Computed values

formula	symmetry	case	theory	result
ordered CdS0.6Se0.4	Cm	(010) slab, 8.5 Å thick	PBE	conduction band minimum below the vacuum level 4.36 eV
NaBeSb	P63/mmc	neutral Sb vacancy, under -1.6% of biaxial strain in the (0001) plane, 24-atom cell, from the pure elements	PBEsol	E_f 3.87 eV
CuPt-ordered GaAlAs2	R3m	(11-20) surface, 8.0 Å film	PBE	calculated minimum direct band gap 1.556 eV
ordered W0.4Mo0.6S0.6Se1.4	Cm	2D sheet, 1-layer-thick film	r2SCANh	calculated bandgap 2.10 eV